Calculated properties

We ran AM05 on BaGeZr2O6 [Pmm2] (remark: doubtful) and found that its direction-averaged hole mass mh (harmonic mean) is 3.180 mₑ.